First-principles data

A defect pair of a B-on-N antisite defect and a H interstitial in h-boron nitride (at the measured lattice, charge 0, spin 1/2, about Cs symmetry, nucleus: N with 3 B at 1.45 Å, 3.26 Å from the atom with the most spin, mean of 2 alike) was studied in r2SCAN on HSE06 geometries (remark: in a test radical the isotropic part was over 25% off the all-electron value), where its isotropic hyperfine parameter A$_{iso}$ of ¹⁴N equals 2.66 MHz and its dipolar hyperfine coupling T of ¹⁴N (A∥ = A$_{iso}$ + 2T) equals 0.92 MHz.
Within PBE0-D3(BJ)/SMD//B3LYP-D4 with no outer waters and a literature proton hydration energy, the acid dissociation [Fe(C$_3$H$_2$O$_4$)(H$_2$O)$_4$] ⇌ [Fe(C$_3$H$_2$O$_4$)(OH)(H$_2$O)$_2$]⁻ + H$_2$O + H⁺ in aqueous solution (ligand, in any protonation state: malonate) (remark: the same calculation in ωB97M-V/SMD missed its lab check; the method's mean absolute error on like measurements is 4.1 log units) is found to have a pK_a at 25 °C of 10.3.
Within DD-PBE0 on HSE06 geometries, F on O's site next to Zn on Sn's site in rutile SnO2 (P42/mnm) (charge 0, spin 1/2, about Cs symmetry) is found to have a total spin population on the F atoms of 0.00 electrons, a total spin population on the O atoms of 1.02 electrons, a total spin population on the Sn atoms of -0.01 electrons and a total spin population on the Zn atoms of 0.00 electrons.
Within PW6B95-D3(BJ)//ωB97X-D3(BJ), the gas-phase ligand exchange Pt(CH3)2(cod) + SiH2Cl2 → PtH(CH3)(cod) + SiHCl2CH3 (cod: 1,5-cyclooctadiene) (remark: not checked against measurements) is found to have a ΔH$_{rxn}$ at 298 K of -53.5 kJ mol⁻¹.
Within ωB97M-V/C-PCM//B3LYP-D4, the aqueous-phase reaction of OH⁻ with SiH(SiH$_3$)F-SiH$_3$ (Si cluster model) that breaks the Si-Si bond (3 additional explicit water molecules, 1 M etchant, associative pathway, not the lowest path found) (remark: this method missed its lab check) is found to have a free energy of activation ΔG$_{act}$ (25 °C, max. rise from reactants or any prior minimum) of 29.7 kJ mol⁻¹.
Within DFT-HSE06, a defect pair of a substitutional N impurity at the P site and a H interstitial in gallium monophosphide (charge state 0, total spin 1/2, approximate point group C3v) is found to have a total spin population on the Ga atoms of 0.47 electrons, a total spin population on the H atoms of 0.21 electrons, a total spin population on the N atoms of 0.08 electrons and a total spin population on the P atoms of 0.24 electrons.
Within r2SCAN+rVV10, the band of the antisymmetric Mo-O stretch of O bonded to Mo (one mode per cell) at the reacting site after the step N-H* + MoO2Cl2 → N-MoO2Cl* + HCl on TiN(111) slab with a full monolayer of NH at the lattice sites of the next N layer (lateral cell size 0.9 nm²) (remark: an idealized termination; the product may have lower forms) is found to have an average bond length for the stretching mode of 1.712 Å and an interatomic force constant along the bond axis, from the Cartesian Hessian of 43.5 eV/Å².
Within r2SCAN+rVV10, the band of the torsion of OH bonded to Si (one mode per cell) at the reacting site before the step O-HfI3* + H2S → O-HfI2(SH)* + HI (earlier: HfI4 binds at O-H and loses I as HI) on (101) surface of α-cristobalite SiO$_2$ with 4.9 Q³ silanols/nm² (lateral cell size 1.6 nm²) (remark: such values missed their lab check in r2SCAN+rVV10) is found to have a ν̃_harm of 458 1/cm and a vibrational wavenumber in the harmonic approximation with hydrogen exchanged for deuterium of 328 1/cm.